When gaseous BF3(OMe2) (name: (dimethyl ether)trifluoroboron) is calculated with ωB97M-V//ωB97X-D3(BJ), the contribution of oxygen 2p atomic orbitals to the molecular orbital holding the excess electron in the dissociated anion is 59 %, the contribution of carbon 2p atomic orbitals to the molecular orbital holding the excess electron in the dissociated anion is 22 %, the contribution of hydrogen 1s atomic orbitals to the molecular orbital holding the excess electron in the dissociated anion is 11 %, the contribution of fluorine 2p atomic orbitals to the molecular orbital holding the excess electron in the dissociated anion is 6 % and the r.m.s. radius of the captured electron's orbital in the anion after dissociation is 1.9 Å.